r²SCAN+rVV10 predicts that the band of the O-H stretch of hydrogen-bonded OH bonded to Hf and Si (one mode per cell) at the reacting site before the step O-H* + O-HfBr3* → (O)2HfBr2* + HBr (earlier: HfBr4 binds at O-H and loses Br as HBr) on SiO<sub>2</sub> (amorphous, surface OH: 4.1 nm⁻²) (1.5 nm² cell) (remark: not checked against measurements; one small patch, and a learned potential made the glass) has an infrared intensity (per cell, field normal to the surface) of 91 km/mol. PBEsol on r²SCAN geometries gives Pt substituting for Si (PtSi) in IrSi (Pnma) (rich limits set by the pure elements or spontaneous vacancies, ignoring other compounds) (remark: not checked against measurements) a solution energy (Ir-rich, Pt from bulk Pt) of 1.55 eV and a solution energy (Si-rich, Pt from bulk Pt) of 3.00 eV. r2SCAN meta-GGA predicts that an O atom (bonded to 3 In; 2.71 Å from the defect) at an O vacancy holding one H (charge -1; as H on metal; the missing O was bonded to 3 In; nearest metals In at 1.8 Å, In at 2.2 Å, In at 2.2 Å, In at 2.9 Å and In at 3.6 Å) in a-InGaZnO (In:Ga:Zn = 10:1:1) (remark: such values missed their lab check; a learned potential made the glass; it may ionize in a larger cell; metals trap two of the electrons, and in HSE06 such forms are almost never as stable as charge +1) has a quadrupole coupling C_Q of ¹⁷O of 5.41 MHz and a field-gradient asymmetry η of 0.70. rev-vdW-DF2 gives subsurface interstitial O under the stepped Rh(211) surface (1.4 O atoms/nm², most stable site up to 2.15 Å deep) a height of O above the clean surface's top atoms of -0.72 Å, a distance from O to the nearest Rh of 1.90 Å and a Bader charge of O of -0.80 e. r²SCAN+rVV10 gives an O atom (bonded to C, and to Si of the surface; one of 2 alike) of intact adsorbed Mo(CO)6 on bare β-Si3N4(0001) (coverage 0.67 per nm²) (remark: the surface is metastable, as it has a lower form; at best metastable, as a reacted form is lower) a bond length O-C of 1.32 Å, a bond length O-Si (to the surface) of 1.71 Å and a height above the adsorbate-free surface's top heavy atom of 0.9 Å. r2SCAN meta-GGA gives an O atom (bonded to 2 Ga and 1 Zn; 3.02 Å from the defect) (the lower in shift of 2 such) at an O vacancy holding two H (charge 0; as two H on metals; the missing O was bonded to 2 Ga and 1 Zn; nearest metals Ga at 1.8 Å, Ga at 2.1 Å, Zn at 2.1 Å, Ga at 3.5 Å and Zn at 3.7 Å) in amorphous Ga-Zn oxide (Ga:Zn = 1:1) (remark: not checked against measurements; a learned potential made the glass; with the core hole its sign may differ) an initial-state O 1s binding-energy shift (relative to its element's mean in the defect-free film) of 0.17 eV and an initial-state O 1s binding-energy shift (relative to the same atom without the defect) of 0.09 eV. r2SCAN meta-GGA predicts that P segregated at the Σ7 (321)[-111] symmetric tilt grain boundary in fcc Cu (most stable site, one solute atom per 0.96 nm²) has a shortest P-Cu distance from the solute of 2.27 Å, a Bader charge of the P solute of -0.57 e and a Voronoi volume of the P solute of 10.9 Å³. r2SCAN meta-GGA predicts that a Ga dangling bond (backed by two As and one O) near the interface of Al2O3 on Ga-terminated GaAs(001) (0.8 Å into the GaAs from interface 1, the upper cation-terminated (001) face of GaAs against Al2O3, total charge 0, reaction: among the atoms of Ga• + HF, a step that breaks As-Ga, Al-O and F-H and forms Al-F) (remark: one path at one site in one model; the start is hardly a minimum; not checked against measurements) has an energy of the initial state relative to the neutral dangling bond alone and HF in the gas of -0.14 eV.